DFT results

Within r²SCAN with a full core hole, an O atom (neighbours In at 2.15 Å (which has 5 O), In at 2.23 Å (5 O), In at 2.27 Å (6 O), In at 2.27 Å (6 O)) in a-In–Ga–Zn–O with cation ratio In:Ga:Zn = 2:1:1 (no defects, quench #7, broadening = 1 eV, energy calibrated to expt. ZnO peak) (remark: such values missed their lab check; a learned potential made the glass) is found to have an O K-edge onset energy (σ = 0.25 Mb) of 531.28 eV, a centre of gravity of the oxygen K-edge X-ray absorption spectrum over 528–548 eV of 538.19 eV, an oxygen K-edge absorption peak energy (1st of 3 peaks) of 532.8 eV, a photon energy of O K-edge absorption peak 2 of 3 of 536.3 eV and an energy of the 3rd of 3 absorption maxima at the oxygen K edge of 538.7 eV.

Within r²SCAN with a full core hole, the mean spectrum of 8 random O atoms in amorphous InGaZnO4 with a low mass density of 5.53 g cm⁻³ (no defects, quench #8, broadening = 1 eV, energy calibrated to expt. ZnO peak) (remark: such values missed their lab check; a learned potential made the glass) is found to have an O K-edge onset energy (σ = 0.25 Mb) of 532.20 eV, a centre of gravity of the oxygen K-edge X-ray absorption spectrum over 528–548 eV of 538.60 eV and an E_peak of the O K-edge absorption (single peak) of 535.0 eV.

An O atom (neighbours Zn at 2.08 Å (which has 5 O), In at 2.15 Å (6 O), In at 2.20 Å (5 O), In at 2.40 Å (5 O), In at 2.42 Å (6 O)) in a-InZnO (In:Zn = 2:1) (no defects, quench #5, broadening = 1 eV, energy calibrated to expt. ZnO peak) was studied in LAK with a full core hole on r²SCAN geometries (remark: such values missed their lab check; a learned potential made the glass), where its O K-edge onset energy (σ = 0.25 Mb) equals 531.60 eV, its centre of gravity of the oxygen K-edge X-ray absorption spectrum over 528–548 eV equals 538.06 eV, its oxygen K-edge absorption peak energy (1st of 4 peaks) equals 533.1 eV, its photon energy of O K-edge absorption peak 2 of 4 equals 534.7 eV, its energy of the 3rd of 4 absorption maxima at the oxygen K edge equals 538.9 eV and its oxygen K-edge absorption peak energy (4th of 4 peaks) equals 547.0 eV.

An O atom (neighbours Ga at 1.86 Å (which has 5 O), Ga at 1.89 Å (6 O), Ga at 1.94 Å (5 O)) in a-InGaO (In:Ga = 1:2) (no defects, quench #2, broadening = 1 eV, energy calibrated to expt. ZnO peak) was studied in LAK with a full core hole on r²SCAN geometries (remark: such values missed their lab check; a learned potential made the glass), where its O K-edge onset energy (σ = 0.25 Mb) equals 532.80 eV, its centre of gravity of the oxygen K-edge X-ray absorption spectrum over 528–548 eV equals 538.88 eV, its oxygen K-edge absorption peak energy (1st of 3 peaks) equals 534.3 eV, its photon energy of O K-edge absorption peak 2 of 3 equals 539.4 eV and its energy of the 3rd of 3 absorption maxima at the oxygen K edge equals 544.7 eV.

An O atom (neighbours Ga at 1.95 Å (which has 5 O), Ga at 1.97 Å (5 O), Ga at 2.09 Å (5 O), Zn at 2.21 Å (5 O)) in amorphous Ga-Zn oxide (Ga:Zn = 5:1) (defect-free, quenched sample 1, 1 eV broadening, energy scale calibrated to ZnO's measured peak) was studied in r²SCAN with a full core hole (remark: such values missed their lab check; a learned potential made the glass), where its O K-edge onset energy (σ = 0.25 Mb) equals 532.52 eV, its centre of gravity of the oxygen K-edge X-ray absorption spectrum over 528–548 eV equals 538.76 eV, its oxygen K-edge absorption peak energy (1st of 2 peaks) equals 533.8 eV and its photon energy of O K-edge absorption peak 2 of 2 equals 540.2 eV.

The mean spectrum of 8 random O atoms in a-GaZnO (Ga:Zn = 1:2) (no defects, quench #3, broadening = 1 eV, energy calibrated to expt. ZnO peak) was studied in r²SCAN with a full core hole (remark: such values missed their lab check; a learned potential made the glass), where its O K-edge onset energy (σ = 0.25 Mb) equals 532.50 eV, its centre of gravity of the oxygen K-edge X-ray absorption spectrum over 528–548 eV equals 538.69 eV and its E_peak of the O K-edge absorption (single peak) equals 535.3 eV.

Within r²SCAN with half a core hole, an O atom (neighbours Ga at 1.83 Å (which has 4 O), Zn at 1.91 Å (4 O), Zn at 1.94 Å (4 O)) in a-GaZnO (Ga:Zn = 1:5) (no defects, quench #5, broadening = 1 eV, energy calibrated to expt. ZnO peak) (remark: such values missed their lab check; a learned potential made the glass) is found to have an O K-edge onset energy (σ = 0.25 Mb) of 531.75 eV, a centre of gravity of the oxygen K-edge X-ray absorption spectrum over 528–548 eV of 539.09 eV, an oxygen K-edge absorption peak energy (1st of 3 peaks) of 533.8 eV, a photon energy of O K-edge absorption peak 2 of 3 of 537.8 eV and an energy of the 3rd of 3 absorption maxima at the oxygen K edge of 542.8 eV.

Within LAK with a full core hole on r²SCAN geometries, an O atom (neighbours Ga at 1.84 Å (which has 4 O), Ga at 1.87 Å (4 O), Ga at 2.04 Å (6 O)) in a-In–Ga–Zn–O with cation ratio In:Ga:Zn = 1:4:1 (no defects, quench #3, broadening = 1 eV, energy calibrated to expt. ZnO peak) (remark: such values missed their lab check; a learned potential made the glass) is found to have an O K-edge onset energy (σ = 0.25 Mb) of 532.52 eV, a centre of gravity of the oxygen K-edge X-ray absorption spectrum over 528–548 eV of 538.75 eV, an oxygen K-edge absorption peak energy (1st of 2 peaks) of 536.0 eV and a photon energy of O K-edge absorption peak 2 of 2 of 538.9 eV.

An O atom (neighbours In at 2.14 Å (which has 5 O), In at 2.17 Å (6 O), In at 2.26 Å (6 O), In at 2.40 Å (6 O)) in amorphous In-Ga oxide (In:Ga = 3:1) (defect-free, quenched sample 4, 1 eV broadening, energy scale calibrated to ZnO's measured peak) was studied in LAK with a full core hole on r²SCAN geometries (remark: such values missed their lab check; a learned potential made the glass), where its O K-edge onset energy (σ = 0.25 Mb) equals 531.57 eV, its centre of gravity of the oxygen K-edge X-ray absorption spectrum over 528–548 eV equals 537.93 eV, its oxygen K-edge absorption peak energy (1st of 2 peaks) equals 533.3 eV and its photon energy of O K-edge absorption peak 2 of 2 equals 537.1 eV.

Within r²SCAN with a full core hole, an O atom (neighbours Zn at 1.97 Å (which has 5 O), In at 2.05 Å (5 O), In at 2.13 Å (6 O)) in a-In–Ga–Zn–O with cation ratio In:Ga:Zn = 4:1:1 (no defects, quench #7, broadening = 1 eV, energy calibrated to expt. ZnO peak) (remark: such values missed their lab check; a learned potential made the glass) is found to have an O K-edge onset energy (σ = 0.25 Mb) of 531.13 eV, a centre of gravity of the oxygen K-edge X-ray absorption spectrum over 528–548 eV of 538.40 eV, an oxygen K-edge absorption peak energy (1st of 3 peaks) of 534.0 eV, a photon energy of O K-edge absorption peak 2 of 3 of 537.8 eV and an energy of the 3rd of 3 absorption maxima at the oxygen K edge of 543.1 eV.

Within LAK with a full core hole on r²SCAN geometries, an O atom (neighbours In at 2.09 Å (which has 5 O), Zn at 2.09 Å (5 O), In at 2.15 Å (6 O), In at 2.20 Å (6 O)) in a-In–Ga–Zn–O with cation ratio In:Ga:Zn = 5:1:6 (no defects, quench #7, broadening = 1 eV, energy calibrated to expt. ZnO peak) (remark: such values missed their lab check; a learned potential made the glass) is found to have an O K-edge onset energy (σ = 0.25 Mb) of 531.22 eV, a centre of gravity of the oxygen K-edge X-ray absorption spectrum over 528–548 eV of 538.52 eV, an oxygen K-edge absorption peak energy (1st of 4 peaks) of 532.4 eV, a photon energy of O K-edge absorption peak 2 of 4 of 534.9 eV, an energy of the 3rd of 4 absorption maxima at the oxygen K edge of 537.6 eV and an oxygen K-edge absorption peak energy (4th of 4 peaks) of 544.1 eV.

Within r²SCAN with half a core hole, an O atom (of a hydroxyl; neighbours In at 2.18 Å (which has 6 O), Ga at 2.24 Å (6 O), In at 2.25 Å (6 O); H at 0.979 Å; 0.98 Å from the defect) at interstitial H (charge +1; as a hydroxyl; nearest metals Ga at 2.6 Å, In at 2.7 Å, In at 2.8 Å, In at 2.8 Å and Ga at 3.1 Å) in a-InGaO (In:Ga = 2:1) (broadening = 1 eV, energy calibrated to expt. ZnO peak) (remark: such values missed their lab check; a learned potential made the glass) is found to have an O K-edge onset energy (σ = 0.25 Mb) of 533.56 eV, a centre of gravity of the oxygen K-edge X-ray absorption spectrum over 528–548 eV of 539.91 eV, an oxygen K-edge absorption peak energy (1st of 2 peaks) of 537.2 eV and a photon energy of O K-edge absorption peak 2 of 2 of 539.5 eV.